Formula & Theory & Remark & Result \\
\hline
amorphous Si–N–H (53 at.% Si, 30 at.% N and 17 at.% H, ρ = 2.178 g/cm³) & r2SCAN+rVV10 & a learned potential made the glass & mean Born charge (H) -0.36 e; mean Born charge (N) -2.74 e; mean Born charge (Si) 1.68 e \\
amorphous Hf0.6La0.3Si0.1O1.85 & r2SCAN+rVV10 & a learned potential made the glass; this method failed its lab check; its conductivities tend to be low & Allen-Feldman thermal conductivity (600 K) 0.863 W/(m K) \\